Calculated properties

MnCuGa (P63/mmc), (10-13) surface by r²SCAN => surface formation energy 1.4 J/m2
Ba3Al3Si2 (P6_3/mmc), (0001) surface plane by r²SCAN => surface formation energy 0.5 J/m2
Y3Sb5O12 (I-43m), (321) surface plane by r²SCAN (remark: may be polar) => surface formation energy 0.9 J/m2
Hf3InO (Cmcm), (011) surface plane by r²SCAN => surface formation energy 1.7 J/m2